DFT results

MgFeRh4Al2 (P4/mmm), Si substituting for Al (site 1 of 2), 1 in 8; r2SCAN; density of states within about 0.4 eV of the Fermi level: 0.197 states/eV per atom; spin polarisation near the Fermi level: -7.40 %; net spin moment of the cell: 17.88 μB; largest spin moment on one atom: 3.433 μB
La-Ir-Al-Sn compound La2Ir4AlSn3 (#115), cadmium on the aluminum site (Cd_Al), 1-in-4 replacement; r2SCAN; density of states within about 0.4 eV of the Fermi level: 0.568 states/eV per atom
yttrium palladium rhodium germanide Y2Pd3RhGe4 (#115), neutral palladium vacancy (V_Pd) (4-fold site), supercell of 40 atoms; r2SCAN; density of states within about 0.4 eV of the Fermi level: 0.478 states/eV per atom
Hf-Ni-Cu-Al compound Hf2Ni3CuAl2 (#156), neutral antisite aluminum on the nickel sublattice (Al_Ni) (next to 3 Al, 4 Hf and 4 Ni), supercell of 32 atoms; WC; density of states within about 0.4 eV of the Fermi level: 0.498 states/eV per atom
Sc-Rh-Pd-Ga compound Sc4RhPdGa2 (#166), niobium on the scandium site (Nb_Sc) (next to 4 Ga, 3 Pd and 1 Rh), 1-in-16 replacement; PBEsol; density of states within about 0.4 eV of the Fermi level: 0.648 states/eV per atom
Y-Ni-Al-Ga compound Y6Ni6Al2Ga (#71); r2SCAN; density of states within about 0.4 eV of the Fermi level: 0.716 states/eV per atom; energy of mixing from Y2Ni2Ga and Y2Ni2Al in the Immm structure: -0.345 meV/atom
Ta-Ti-Cu compound TaTi3Cu3 (#183); r²SCAN+SOC; density of states within about 0.4 eV of the Fermi level: 1.126 states/eV per atom; energy of mixing from Ta4Cu3 and Ti4Cu3 in the P6/mmm structure: 11.72 meV/atom
Ni-Sn compound NiSn2 (#225); r²SCAN-L (remark: doubtful); density of states within about 0.4 eV of the Fermi level: 0.361 states/eV per atom
Zr3HfSb2As2 (#156), neutral antimony interstitial (Sb_i), supercell of 32 atoms; r²SCAN+rVV10; density of states within about 0.4 eV of the Fermi level: 0.380 states/eV per atom
Ti2CrCN2 (I4mm); LDA (remark: not the ground state); density of states within about 0.4 eV of the Fermi level: 0.388 states/eV per atom; spin polarisation near the Fermi level: 15.50 %; largest spin moment on one atom: 2.473 μB
Ti-Ru-Al compound TiRuAl5 (#123), gold on the ruthenium site (Au_Ru), 1-in-4 replacement; r²SCAN+SOC; density of states within about 0.4 eV of the Fermi level: 0.396 states/eV per atom
Pd5Si (Cmcm), Sb substituting for Si, 1 in 6; PBEsol; density of states within about 0.4 eV of the Fermi level: 0.731 states/eV per atom
thorium telluride Th7Te12 (#174); MGGAC; density of states within about 0.4 eV of the Fermi level: 0.342 states/eV per atom
W-Mo compound W5Mo7 (#12), niobium on the tungsten site (Nb_W) (next to 6 Mo and 2 W), 1-in-15 replacement; r2SCAN (remark: doubtful); density of states within about 0.4 eV of the Fermi level: 0.491 states/eV per atom
yttrium ruthenium cobalt silicide Y2Ru3CoSi4 (#115), iron on the cobalt site (Fe_Co), 1-in-4 replacement; vdW-DF2; density of states within about 0.4 eV of the Fermi level: 0.507 states/eV per atom
niobium monoxide (NbO) (#221), gadolinium on the niobium site (Gd_Nb), 1-in-12 replacement; WC; density of states within about 0.4 eV of the Fermi level: 0.354 states/eV per atom; spin polarisation near the Fermi level: -2.99 %; net spin moment of the cell: 6.891 μB; largest spin moment on one atom: 6.873 μB
Ge13C (#119), antimony on the germanium site (Sb_Ge) (site 4 of 7), 1-in-26 replacement; PBEsol; density of states within about 0.4 eV of the Fermi level: 0.169 states/eV per atom
V13Pd3 (Amm2), neutral V vacancy (site 2 of 7), 32-atom cell; HISS; density of states within about 0.4 eV of the Fermi level: 0.669 states/eV per atom
elpasolite NiKRb2F6, neutral potassium vacancy (V_K), supercell of 40 atoms; HSE06; density of states within about 0.4 eV of the Fermi level: 0.068 states/eV per atom; spin polarisation near the Fermi level: 49.73 %; net spin moment of the cell: 3 μB; largest spin moment on one atom: 0.863 μB
barium copper chromium arsenide BaCuCrAs2 (#119), neutral antisite chromium on the arsenic sublattice (Cr_As), supercell of 25 atoms; r²SCAN+rVV10; density of states within about 0.4 eV of the Fermi level: 0.430 states/eV per atom; spin polarisation near the Fermi level: 70.86 %; net spin moment of the cell: 20.33 μB; largest spin moment on one atom: 3.934 μB
Sn4S3SeTe4 (#156), neutral tellurium vacancy (V_Te) (site 1 of 4), supercell of 36 atoms; HSE06+D3(BJ) (remark: doubtful: the cells may differ in a second way, such as a distortion that only some of them made, so their differences needn't come from the stated change); density of states within about 0.4 eV of the Fermi level: 0.131 states/eV per atom
Pt-Zn-Cu compound Pt7ZnCu (#149); MS2; density of states within about 0.4 eV of the Fermi level: 0.837 states/eV per atom
WC-type VN (P-6m2); optB86b-vdW; density of states within about 0.4 eV of the Fermi level: 0.249 states/eV per atom
HfGa2-type Al2Ti, bismuth on the titanium site (Bi_Ti), 1-in-8 replacement; rev-vdW-DF2; density of states within about 0.4 eV of the Fermi level: 0.527 states/eV per atom
RhNiSi2 (P4mm), Co substituting for Ni, 1 in 8; HSE06; density of states within about 0.4 eV of the Fermi level: 0.289 states/eV per atom
hafnium nickel phosphide HfNiP (#62), neutral nickel vacancy (V_Ni), supercell of 24 atoms; HSE06; density of states within about 0.4 eV of the Fermi level: 0.327 states/eV per atom
TiTa6W5 (Immm), neutral Ta vacancy (next to 1 Ti and 7 W), 24-atom cell; r2SCAN; density of states within about 0.4 eV of the Fermi level: 0.908 states/eV per atom
Sr4BiTe3 (Pm-3m), S substituting for Te, 1 in 12; r2SCAN; density of states within about 0.4 eV of the Fermi level: 0.496 states/eV per atom
gold copper aluminum sulfide AuCu2AlS4 (#121), cadmium on the aluminum site (Cd_Al), 1-in-4 replacement; AM05; density of states within about 0.4 eV of the Fermi level: 0.613 states/eV per atom
zirconium titanium telluride ZrTiTe4 (#10), iron on the titanium site (Fe_Ti), 1-in-4 replacement; HSE06; density of states within about 0.4 eV of the Fermi level: 0.202 states/eV per atom; spin polarisation near the Fermi level: 14.67 %; net spin moment of the cell: 4.917 μB; largest spin moment on one atom: 3.791 μB
Pt3Ni5 (Cmmm), Au substituting for Pt (next to 8 Ni and 4 Pt), 1 in 12; r2SCAN; density of states within about 0.4 eV of the Fermi level: 1.083 states/eV per atom; spin polarisation near the Fermi level: -67.88 %; net spin moment of the cell: 21.46 μB; largest spin moment on one atom: 0.939 μB
Nb-Fe-Rh compound Nb6FeRh (#200), neutral antisite iron on the rhodium sublattice (Fe_Rh), supercell of 32 atoms; HSE03; density of states within about 0.4 eV of the Fermi level: 0.571 states/eV per atom